- BaMo3Se3 (P63/m), (0001) surface, 11.2 Å film: r2SCAN mean NN distance 2.697 angstrom, distance between the top and bottom atomic planes of the slab 9.133 angstrom, shortest interatomic distance 2.439 angstrom
- CdZnO2 (Pna21), (010) surface, 10.3 Å film: HSE06 mean NN distance 1.985 angstrom, distance between the top and bottom atomic planes of the slab 8.768 angstrom, shortest interatomic distance 1.863 angstrom
- Pb3S2Se (P21/m), (100) surface, 14.6 Å thick layer: r2SCAN mean NN distance 2.818 angstrom, distance between the top and bottom atomic planes of the slab 13.69 angstrom, shortest interatomic distance 2.686 angstrom
- U2Ir2Sn (P4/mbm), (100) surface, 3.8 Å film: PBEsol mean NN distance 2.645 angstrom, distance between the top and bottom atomic planes of the slab 2.052 angstrom, shortest interatomic distance 2.611 angstrom
- MnHf2B2 (P4/mbm), (101) surface, 4.4 Å thick layer: PBEsol mean NN distance 2.071 angstrom, distance between the top and bottom atomic planes of the slab 3.393 angstrom, shortest interatomic distance 1.782 angstrom
- double perovskite RuNiLa2O6, (010) surface, 11.3 Å thick layer: r2SCAN mean NN distance 2.054 angstrom, distance between the top and bottom atomic planes of the slab 10.44 angstrom, shortest interatomic distance 1.869 angstrom
- Cu3CoSc4 (P4/mmm), (110) surface, 6.7 Å thick layer: PBEsol mean NN distance 2.643 angstrom, distance between the top and bottom atomic planes of the slab 4.541 angstrom, shortest interatomic distance 2.460 angstrom
- K2NaNbSe4 (I-42m), (001) surface, 10.9 Å film: HSE06 mean NN distance 2.689 angstrom, distance between the top and bottom atomic planes of the slab 10.20 angstrom, shortest interatomic distance 2.380 angstrom
- SnAuBa (Imm2), (100) surface, 7.4 Å thick layer: r2SCAN mean NN distance 3.035 angstrom, distance between the top and bottom atomic planes of the slab 5.441 angstrom, shortest interatomic distance 2.845 angstrom
- SnCu2P2 (P-3m1), (10-11) surface, 11.8 Å thick layer: r2SCAN mean NN distance 2.376 angstrom, distance between the top and bottom atomic planes of the slab 9.713 angstrom, shortest interatomic distance 2.270 angstrom
- SnPb3Se4, slab model of the (110) surface, t_film ≈ 12 Å, surface ∥ parent {100}_cubic, outermost Sn → Ge: PBEsol mean NN distance 2.809 angstrom, thickness d from the bottommost to the topmost atom 9.081 angstrom, substituent–host nearest-neighbor distance in the film 2.535 angstrom
- Mg2AuAg, (110) film, about 9 Å thick, with Cu for the outermost Ag: PBEsol mean NN distance 2.728 angstrom, thickness d from the bottommost to the topmost atom 7.013 angstrom, substituent–host nearest-neighbor distance in the film 2.636 angstrom
- ZnCuPt2 (I4/mmm), (100) surface, 5.9 Å thick layer: r2SCAN mean NN distance 2.610 angstrom, distance between the top and bottom atomic planes of the slab 4.032 angstrom, shortest interatomic distance 2.569 angstrom
- CuCaBaO3 (C2/m), (100) surface, 12.4 Å thick layer: r2SCAN mean NN distance 2.127 angstrom, distance between the top and bottom atomic planes of the slab 10.18 angstrom, shortest interatomic distance 1.909 angstrom
- Ti3Al (Pmmn), (100) surface, 9.2 Å film: r2SCAN mean NN distance 2.727 angstrom, distance between the top and bottom atomic planes of the slab 7.030 angstrom, shortest interatomic distance 2.648 angstrom
- CrTi2Zr2N5 (I4mm), (110) surface, 4.4 Å thick layer: r2SCAN (remark: not the ground state) mean NN distance 2.091 angstrom, distance between the top and bottom atomic planes of the slab 2.316 angstrom, shortest interatomic distance 1.971 angstrom